DFT results

At the r2SCAN + one-dimensional multiphonon theory with HSE06 coupling level, interstitial Ru in monoclinic HfO2 (P21/c) (net spin 1 μB at charge +3 and 2 μB at charge +2) (remark: a lower electronic state was found; the spin is unsure; from an extrapolated curve; other routes probably dominate; such values missed their lab check badly, and real capture can be far faster) shows a direct multiphonon capture cross-section at 300 K (electron capture at charge +3) of 3.3e-21 cm².